Y(SeO₃)F (P1̄, triclinic)
functional: r²SCAN
density-of-states mass of conduction electrons: 3.3 m_0
effective DOS Nc (T = 300 K): 1.5e+20 cm⁻³
gap to the next-higher conduction band: 0.47 eV
effective mass of a hole (m*h): 2.4 m_0
DOS effective mass m*_DOS (holes): 4.2 m_0
hole effective density of states (Nv) at 300 K: 2.1e+20 cm⁻³

Lu₂MnS₄ (Fd3̄m, cubic)
functional: r²SCAN
density-of-states mass of conduction electrons: 0.54 m_0
effective DOS Nc (T = 300 K): 9.9e+18 cm⁻³
energy offset of the next same-spin conduction band: 0.20 eV
effective mass of a hole (m*h): 1.1 m_0
DOS effective mass m*_DOS (holes): 1.7 m_0
hole effective density of states (Nv) at 300 K: 5.7e+19 cm⁻³

Sb₃O₄F (P2/c, monoclinic)
functional: r²SCAN
density-of-states mass of conduction electrons: 1.6 m_0
effective DOS Nc (T = 300 K): 5.1e+19 cm⁻³
gap to the next-higher conduction band: 0.24 eV
effective mass of a hole (m*h): 3.0 m_0
DOS effective mass m*_DOS (holes): 3.6 m_0
hole effective density of states (Nv) at 300 K: 1.7e+20 cm⁻³

LiNp₂MoO₈ (Cmmm, orthorhombic)
functional: r²SCAN
density-of-states mass of conduction electrons: 1.4 m_0
effective DOS Nc (T = 300 K): 4.1e+19 cm⁻³
energy offset of the next same-spin conduction band: 0.69 eV
effective mass of a hole (m*h): 9.1 m_0
DOS effective mass m*_DOS (holes): 10 m_0
hole effective density of states (Nv) at 300 K: 8.3e+20 cm⁻³

KTlAgBr₆ (C2, monoclinic)
functional: r2SCAN+rVV10
density-of-states mass of conduction electrons: 4.9 m_0
effective DOS Nc (T = 300 K): 2.7e+20 cm⁻³
energy offset of the next same-spin conduction band: 0.92 eV
effective mass of a hole (m*h): 5.9 m_0
DOS effective mass m*_DOS (holes): 6.3 m_0
hole effective density of states (Nv) at 300 K: 3.9e+20 cm⁻³

NO3Br (P212121)
functional: r2SCAN+rVV10
density-of-states mass of conduction electrons: 3.4 m_0
effective DOS Nc (T = 300 K): 1.5e+20 cm⁻³
gap to the next-higher conduction band: 0.06 eV
effective mass of a hole (m*h): 2.1 m_0
DOS effective mass m*_DOS (holes): 2.5 m_0
hole effective density of states (Nv) at 300 K: 9.8e+19 cm⁻³

Mg₂BeCl₆ (C2/c, monoclinic)
functional: r2SCAN+rVV10
density-of-states mass of conduction electrons: 0.45 m_0
effective DOS Nc (T = 300 K): 7.6e+18 cm⁻³
gap to the next-higher conduction band: 1.05 eV
effective mass of a hole (m*h): 6.2 m_0
DOS effective mass m*_DOS (holes): 6.8 m_0
hole effective density of states (Nv) at 300 K: 4.5e+20 cm⁻³

argentous fluoride (AgF) (P6̄m2, hexagonal)
functional: r²SCAN
density-of-states mass of conduction electrons: 0.39 m_0
effective DOS Nc (T = 300 K): 6.1e+18 cm⁻³
effective mass of a hole (m*h): 2.8 m_0
DOS effective mass m*_DOS (holes): 7.5 m_0
hole effective density of states (Nv) at 300 K: 5.1e+20 cm⁻³
VB1–VB2 splitting: 0.37 eV

CsRb5Cl6 (C2/m)
functional: r2SCAN+rVV10
density-of-states mass of conduction electrons: 0.43 m_0
effective DOS Nc (T = 300 K): 7e+18 cm⁻³
gap to the next-higher conduction band: 1.54 eV
effective mass of a hole (m*h): 6.5 m_0
DOS effective mass m*_DOS (holes): 13 m_0
hole effective density of states (Nv) at 300 K: 1.1e+21 cm⁻³

Y₃OsO₇ (C222₁, orthorhombic)
functional: r²SCAN
density-of-states mass of conduction electrons: 2.8 m_0
effective DOS Nc (T = 300 K): 1.2e+20 cm⁻³
energy offset of the next same-spin conduction band: 0.44 eV
effective mass of a hole (m*h): 3.6 m_0
DOS effective mass m*_DOS (holes): 10 m_0
hole effective density of states (Nv) at 300 K: 8.3e+20 cm⁻³

tetragonal double perovskite Sr2CdWO6 (I4/m)
functional: r²SCAN
density-of-states mass of conduction electrons: 5.3 m_0
effective DOS Nc (T = 300 K): 3.1e+20 cm⁻³
gap to the next-higher conduction band: 0.19 eV
effective mass of a hole (m*h): 3.8 m_0
DOS effective mass m*_DOS (holes): 9.2 m_0
hole effective density of states (Nv) at 300 K: 7e+20 cm⁻³

Li₄InRh₃O₈ (R3̄m, rhombohedral)
functional: r²SCAN
density-of-states mass of conduction electrons: 2.5 m_0
effective DOS Nc (T = 300 K): 1e+20 cm⁻³
gap to the next-higher conduction band: 0.13 eV
effective mass of a hole (m*h): 2.7 m_0
DOS effective mass m*_DOS (holes): 5.5 m_0
hole effective density of states (Nv) at 300 K: 3.3e+20 cm⁻³

MgV₃O₈ (P2₁/c, monoclinic)
functional: r2SCAN+U
density-of-states mass of conduction electrons: 4.2 m_0
effective DOS Nc (T = 300 K): 2.2e+20 cm⁻³
energy offset of the next same-spin conduction band: 0.00 eV
energy of the opposite-spin conduction band minimum above the CBM: 0.06 eV
effective mass of a hole (m*h): 35 m_0
DOS effective mass m*_DOS (holes): 13 m_0

CsTiF₄ (P4/nmm, tetragonal)
functional: r2SCAN+U
density-of-states mass of conduction electrons: 25 m_0
effective DOS Nc (T = 300 K): 3.1e+21 cm⁻³
energy offset of the next same-spin conduction band: 0.00 eV
effective mass of a hole (m*h): 16 m_0
DOS effective mass m*_DOS (holes): 15 m_0
hole effective density of states (Nv) at 300 K: 1.5e+21 cm⁻³

CaPbIn₂O₆ (R3, rhombohedral)
functional: r²SCAN
density-of-states mass of conduction electrons: 0.25 m_0
effective DOS Nc (T = 300 K): 3.1e+18 cm⁻³
gap to the next-higher conduction band: 3.70 eV
effective mass of a hole (m*h): 7.4 m_0
DOS effective mass m*_DOS (holes): 18 m_0
hole effective density of states (Nv) at 300 K: 1.9e+21 cm⁻³

La₂NiPuO₈ (P1̄, triclinic)
functional: r2SCAN+U
density-of-states mass of conduction electrons: 1.1 m_0
effective DOS Nc (T = 300 K): 2.8e+19 cm⁻³
energy offset of the next same-spin conduction band: 0.44 eV
energy of the opposite-spin conduction band minimum above the CBM: 0.40 eV
effective mass of a hole (m*h): 4.4 m_0
DOS effective mass m*_DOS (holes): 5.7 m_0